DFT results

When gold diffusing through bulk iridium is calculated with r²SCAN (remark: this method missed its lab check), the Em(Au_Ir–V_Ir) is 2.63 eV.